Task: estimate the rev-vdW-DF2 result for the reaction HCOOH* → HCOO* + H* on Rh(111) precovered with 4.0 CH3C per nm² (1.01 nm² cell).
Answer: length of the breaking O-H bond in the transition state 1.44 Å, magnitude of the TS imaginary frequency with the slab atoms held fixed 673 1/cm, Bader charge on the adsorbate in the transition state (net) -0.38 e and zero-point vibrational energy correction to the forward reaction barrier -0.19 eV

Q: What does rev-vdW-DF2 give for hydrogenation of the surface acac ligand to Hacac* by HCOOH*, leaving HCOO*, on Mo(321) (Hacac: acetylacetone (enol), acac: acetylacetonate) (remark: the barrier may be too low, as DFT didn't follow the whole path)?
A: The length of the breaking O-H bond in the transition state is 1.44 Å, the length of the forming O-H bond in the transition state is 1.09 Å, the magnitude of the TS imaginary frequency with the slab atoms held fixed is 341 1/cm, the Bader charge on the adsorbate in the transition state (net) is -2.90 e and the zero-point vibrational energy correction to the forward reaction barrier is -0.11 eV.

Q: What does rev-vdW-DF2 give for the dissociation of adsorbed CCOH into adsorbed CCO and H on Ru(0001)?
A: The length of the breaking O-H bond in the transition state is 1.36 Å, the magnitude of the TS imaginary frequency with the slab atoms held fixed is 1517 1/cm, the Bader charge on the adsorbate in the transition state (net) is -0.68 e and the zero-point vibrational energy correction to the forward reaction barrier is -0.21 eV.